Simulation summary

Q: What does r2SCAN+rVV10 give for an Ir atom occupying a Ru lattice site in tetragonal SrRu2P2 (I4/mmm) (1 in every 10 substituted)?
A: The density of states within about 0.4 eV of the Fermi energy is 0.311 states/eV per atom.

Q: What does HSE06 give for a Mo atom occupying a vanadium lattice site in cubic Nb6VAl (Pm-3) (1 in every 4 substituted)?
A: The density of states within about 0.4 eV of the Fermi energy is 0.757 states/eV per atom.

Q: What does PBEsol give for a neutral Ag vacancy (next to 9 Ag and 3 Cu) in rhombohedral Ag2Cu3Al2 (R3m) (28-atom simulation cell)?
A: The density of states within about 0.4 eV of the Fermi energy is 0.319 states/eV per atom.

Q: What does HISS give for a neutral P-on-Cl antisite in La5Cu4P4O4Cl2 (I4/mmm) (38-atom cell) (remark: doubtful: a missing or small moment may come from starting with too little spin, or none)?
A: The density of states within about 0.4 eV of the Fermi energy is 0.232 states/eV per atom.

Q: What does HSE06 give for neutral antisite Si on the Bi sublattice (site 2 of 2) in tetragonal La8SiBi5 (I-4) (28-atom simulation cell)?
A: The density of states within about 0.4 eV of the Fermi energy is 0.767 states/eV per atom.

Q: What does PBEsol give for a Zr atom occupying an Y lattice site in trigonal YScIr (P31m) (1 in every 9 substituted)?
A: The density of states within about 0.4 eV of the Fermi energy is 1.001 states/eV per atom.

Task: estimate the PBEsol result for an Au atom occupying a Ni lattice site (11-fold site) in hexagonal Ni6HfGe4 (P-6m2) (1 in every 18 substituted).
Answer: density of states within about 0.4 eV of the Fermi energy 0.493 states/eV per atom

Q: What does HSE06 give for Fe substituting for Ir (site 1 of 2) in Sc2Ir3Rh3B4 (P2/m) (1 in 6)?
A: The density of states within about 0.4 eV of the Fermi energy is 0.184 states/eV per atom.